Compound; Space group; System; Functional; Volume [Å³ per atom]
trigonal Ga2NAs; P3m1; +1.5% biaxial strain in the (11-20) plane; SevenNet-0 (machine-learned potential); 18.0